Calculations on Al(111) (Fm3̄m) on HoRh(110) (Pm3̄m) with r2SCAN+rVV10 yield a work of interfacial separation of 2.66 J m⁻², a minimum interfacial distance of 2.40 Å and a contact potential difference (CPD) of 0.31 eV.

With r2SCAN+rVV10 with HSE06 band edges, we obtain for the Bi₂In₄S₉(100) (P2₁/m)/SiS₂(010) (Ibam) heterojunction a valence-band offset (Bi₂In₄S₉ minus SiS₂) of -0.23 eV and a conduction-band offset (Bi₂In₄S₉ minus SiS₂) of -1.81 eV.

Calculations on the interface between largely disordered NiSc and a-HfO₂, interfacial oxygen 2 nm⁻² with r2SCAN (remark: a learned potential made the glass; this method failed its lab check) yield an EWF of 3.527 eV.

With r2SCAN+rVV10, we obtain for Pb(111) on a PdCoO₂(011̄1) (delafossite structure) substrate (remark: this method failed its lab check) a work of separation (WoS) of 1.65 J m⁻², an interfacial work of adhesion (bounded above by 2γ of the metal) of 0.93 J m⁻² and a contact angle θ of 0 deg.

With r2SCAN with HSE06 band edges, we obtain for a Ta/AlP(001) Schottky junction (remark: this method failed a lab check: a barrier's change between two contacts on one III–V crystal; this method failed a lab check: a barrier's change between two nitrides or other such compounds on Si or Ge) an n-type barrier height of 0.73 eV and a p-type barrier height of 1.53 eV.

With r2SCAN+rVV10 with HSE06 band edges, we obtain for a NbGa₃(101) (I4/mmm) contact to BaSe(100) (Fm3̄m) (remark: this method failed a lab check: a barrier's change between two metals on one substrate) an n-type barrier height of 0.70 eV and a p-type barrier height of 1.97 eV.

Calculations on Al(110) (Fm3̄m) on InSe(0001) (P6̄m2) with r2SCAN+rVV10 (remark: this method failed a lab check: work of separation) yield a work of interfacial separation of 0.33 J m⁻².

With r2SCAN+rVV10, we obtain for P42/mnm V8N(100) on Fm-3m PbSe(100) a minimum interfacial distance of 2.37 Å and an interface dipole potential step ΔV of 0.62 eV.

Calculations on the SiC(111)B (F4̄3m)/AlN(0001)A (P6₃mc) heterojunction with r2SCAN+rVV10 with dielectric-dependent hybrid r2SCAN band edges (remark: this method missed its lab check) yield a valence-band offset (SiC minus AlN) of 1.48 eV and a conduction-band offset (SiC minus AlN) of -2.62 eV. When the interface of AlN with SiC is measured, the valence band offset is 1.4 eV (in size, (0001) face). When the interface of SiC with AlN is measured, the conduction band offset is 1.7 eV (AlN's edge is the higher, SiC is the 4H polytype).

With r2SCAN, we obtain for the a-Mg₀.₉Ge₀.₁O₀.₆₇N₀.₂₉/4H-SiC interface (remark: a learned potential made the glass) a density of the dielectric of 3.071 g/cc and an electronic dielectric constant of the gate insulator of 3.488.

Calculations on Ta2Si on GaN(000-1) with r2SCAN with HSE06 band edges (remark: this method failed its lab check) yield an n-type barrier height of 0.12 eV and a p-type barrier height of 3.03 eV.

With r2SCAN+rVV10, we obtain for YPt₃(110) (Pm3̄m) on BeS(110) (F4̄3m) a minimum interfacial distance of 2.25 Å and an interface dipole potential step ΔV of -0.01 eV.